Simulation summary

[BEEF-vdW on rev-vdW-DF2 geometries] clean alpha-Al2O3 (1-102), ordered monolayer of the alcohol C12H26O (R-OH → RO* + H*, R = dodecyl, H* on a surface anion), molecular coverage 4.11 nm⁻², 1 per periodic cell (remark: not checked against measurements): ΔE_rxn per molecule (vs uncoated surface + gas, negative if favourable) = -2.20 eV